First-principles data

When the Cl ligand transfer (C5H5)TiCl3(a) + AlH2(a) → (C5H5)TiCl2(a) + AlH2Cl(a) on the γ-TiAl(110) facet terminated by aluminum is calculated with r2SCAN+rVV10//rev-vdW-DF2 (remark: the same calculation in rev-vdW-DF2 missed its lab check; the energy of spin polarization is rev-vdW-DF2's; the slab's lower magnetic state isn't used), the reaction barrier referenced to the separately adsorbed reactants is 0.28 eV.

When the reaction H2O* + Cl* → HCl* + OH* on Mo(321) is calculated with optB88-vdW//rev-vdW-DF2 (remark: the same calculation in rev-vdW-DF2 missed its lab check), the reaction barrier referenced to the separately adsorbed reactants is 1.05 eV.

When the conversion of adsorbed Ni(tmeda)Cl2 and adsorbed AlH2 to adsorbed Ni(tmeda)Cl and adsorbed AlH2Cl on the Al/Ni termination of NiAl(110) (tmeda: tetramethylethylenediamine) is calculated with r2SCAN+rVV10//rev-vdW-DF2 (remark: the same calculation in rev-vdW-DF2 missed its lab check; the saddle is only one stage's, and another may be higher; DFT didn't follow the whole path), the reaction barrier referenced to the separately adsorbed reactants is 0.29 eV.

When Al(CH3)3I* + TiI3* -> Al(CH3)2I* + Ti(CH3)I3* on Al-terminated Al3Ti (110) is calculated with optB88-vdW//rev-vdW-DF2 (remark: the same calculation in rev-vdW-DF2 missed its lab check; only an estimate, as no saddle converged), the reaction barrier referenced to the separately adsorbed reactants is 0.48 eV.

We ran optB88-vdW//rev-vdW-DF2 on the reaction Rh(MeCp)* + H* → Rh* + MeCpH* on Rh(111) (MeCpH: 1-methylcyclopentadiene) (remark: the same calculation in rev-vdW-DF2 missed its lab check; the saddle is only one stage's, and another may be higher; DFT didn't follow the whole path) and found that its reaction barrier referenced to the separately adsorbed reactants is 1.30 eV.

When CCHCHCHC* + O* -> CCHCHCC* + OH* on Ru (10-15) is calculated with r2SCAN+rVV10//rev-vdW-DF2 (remark: the same calculation in rev-vdW-DF2 missed its lab check), the reaction barrier referenced to the separately adsorbed reactants is 1.94 eV.

We ran RPBE//rev-vdW-DF2 on the reaction RuCp2* + H* → Ru(Cp)* + CpH* on Ru/Si-terminated CsCl-type RuSi(110) (remark: the path may rise further; only an estimate, as no saddle converged) and found that its reaction barrier referenced to the separately adsorbed reactants is 0.08 eV.

When the SiCH3* + H* -> CH4* + Si* step on the Ir(111) slab is calculated with RPBE//rev-vdW-DF2, the reaction barrier referenced to the separately adsorbed reactants is 2.20 eV.

When the reaction NH3* + F* → NH2* + HF* on the Ni/Si-terminated NiSi(111) surface is calculated with optB88-vdW//rev-vdW-DF2 (remark: the same calculation in rev-vdW-DF2 missed its lab check; the top lies below the separated reactants or products), the reaction barrier referenced to the separately adsorbed reactants is 1.43 eV.

When the reaction Rh(acac)(CO)2* + H* → Rh(CO)2* + Hacac* on Si-terminated MnP-type RhSi(011) (axes b < a < c) (Hacac: acetylacetone (enol), acac: acetylacetonate) is calculated with rev-vdW-DF2 (remark: this method missed its lab check; only an estimate, as no saddle converged), the reaction barrier referenced to the separately adsorbed reactants is 0.72 eV.

When Al(C2H5)2* + Ta(CH3)3Cl2* -> Al(C2H5)2Cl* + Ta(CH3)3Cl* on Al-terminated Al3Ta (110) is calculated with r2SCAN+rVV10//rev-vdW-DF2 (remark: the same calculation in rev-vdW-DF2 missed its lab check; an adsorbed state has a lower form, perhaps behind a barrier; a lower minimum lies just before the saddle; the top lies below the separated reactants or products), the reaction barrier referenced to the separately adsorbed reactants is -0.86 eV.

When TaCl* + H* → Ta* + HCl* on the silicon-terminated (10-12) surface of TaSi2 is calculated with RPBE//rev-vdW-DF2, the reaction barrier referenced to the separately adsorbed reactants is 3.01 eV.

When the reaction CH3C(CH3)N* + O* → CH3C(CH2)N* + OH* on W(110) is calculated with r2SCAN+rVV10//rev-vdW-DF2 (remark: the same calculation in rev-vdW-DF2 missed its lab check), the reaction barrier referenced to the separately adsorbed reactants is 1.35 eV.

When the Cu(111) surface reaction between an adsorbed hfac ligand and HCOOH* that produces H(hfac)* and HCOO* (Hhfac: hexafluoroacetylacetone (enol), hfac: hexafluoroacetylacetonate) is calculated with RPBE//rev-vdW-DF2, the reaction barrier referenced to the separately adsorbed reactants is 0.99 eV.

When the reaction Sc(C2H5)I2* + H* → ScI2* + C2H6* on Al/Sc-terminated Al3Sc(111) is calculated with rev-vdW-DF2 (remark: this method missed its lab check; the saddle is only one stage's, and another may be higher; DFT didn't follow the whole path), the reaction barrier referenced to the separately adsorbed reactants is 0.75 eV.

When the reaction Ni(acac)2* + H* → Ni(acac)* + Hacac* on Si-terminated NiSi2(111) (Hacac: acetylacetone (enol), acac: acetylacetonate) is calculated with RPBE//rev-vdW-DF2 (remark: the path may rise further; only an estimate, as no saddle converged), the reaction barrier referenced to the separately adsorbed reactants is 1.44 eV.